1. Pd(100)|MgO|NiO|MgO at −0.65% strain: VASP (PBE+U) WF 3.48 eV, E_order 80.4 meV, thickness-integrated film stress -22.6 N/m, work of separation (WoS) 0.679 J m-2
2. silver (100) surface covered in turn by MgO, NiO and NiO layers at a compressive strain of 1.5%: VASP (PBE+U) WF 3.56 eV, E_order 55.3 meV, work of separation (WoS) 0.336 J m-2